Calculated properties

compound; symmetry; case; method; result
Pd4IrCo4; No. 139; (001) surface; r2SCAN meta-GGA; Ead of O using r²SCAN 1.21 eV
PtGe2; No. 58; (101) surface, slab: large; r2SCAN meta-GGA; "Ead of O using r²SCAN 0.35 eV; adsorption energy of OH calculated with the r²SCAN functional -0.16 eV; r2SCAN adsorption energy of O relative to that of OH 0.51 eV"
CoPd; R-3m; (0001) surface, slab: large; r2SCAN meta-GGA; Ead of O using r²SCAN 1.79 eV
PdAg2K2Te3; No. 129; (001) surface; r2SCAN meta-GGA; Ead of O using r²SCAN 1.66 eV